* a-SiO2 surface (4.1 OH·nm⁻²) after conversion of Mo(CO)6 to Mo(CO)5* with CO evolution, reaction Mo(CO)5* + H2 → Mo(CO)5(H2) (which leaves the surface), 10 Pa gas pressure, 1.45 nm² cell: transition-state theory on r2SCAN+rVV10 (remark: not checked against measurements; one patch of a glass that a learned potential made; the slab has a lower form) Arrhenius activation energy of the surface reaction starting from the adsorbed state at 250 °C 0.43 eV, log10 of the pre-exponential factor for the reaction from the adsorbed state in s⁻¹ at 250 °C 10.7, base-10 logarithm of the unimolecular rate constant from the adsorbed state in s⁻¹ at 250 °C 6.6, log10(k_−1/s⁻¹) for the reverse step at 250 °C 10.4, Ea,des of the gaseous product at 250 °C (Arrhenius) 0.71 eV, log10 of the prefactor of desorption of the gaseous product in s⁻¹ at 250 °C 18.1
* (0001) surface of β-Si3N4 with 6.0 OH and 6.0 NH groups per square nanometre, reaction O-H* + HfCl4 → O-HfCl3* + HCl at a full inhibitor layer of bis(dimethylamino)dimethylsilane (bound by SiMe2(NMe2)2 + H* → SiC4H12N* + C2H7N; 2.0 per nm²), less one molecule per cell,, 10 Pa gas pressure, 1.50 nm² cell: transition-state theory on optB88-vdW//r2SCAN+rVV10 (remark: not checked against measurements; from a constrained structure, not a true saddle; the slab has a lower form; with estimated vibrations) Arrhenius activation energy of the surface reaction starting from the adsorbed state at 250 °C 1.45 eV, base-10 logarithm of the unimolecular rate constant from the adsorbed state in s⁻¹ at 250 °C -0.9, log10 of the reactive sticking coefficient at 250 °C -2.2